[RPBE] hcp Rh in P63/mmc, neutral H interstitial, 36-atom cell: density of states within about 0.4 eV of the Fermi level = 1.698 states/eV per atom
[PBE+D3] PbCdS2 (lead cadmium sulfide) in R-3m, No. 166, (11-20) surface, 4.0 Å thick: surface energy = 0.42 J/m²
[GGA-PBEsol] Ti2PtNiSi2 (titanium platinum nickel silicide) in Pmn2_1, No. 31, Ni_{Si}⁰ (next to 1 Ni, 3 Pt and 5 Ti), 24-atom supercell, referenced to the pure elements: defect formation energy = 2.22 eV
[GGA-PBEsol] (110) bcc iron surface in Im-3m, No. 229, 9.9 Å thick: surface energy = 2.89 J/m² [experiment: Fe (Im-3m): mean surface energy = 2 J/m²]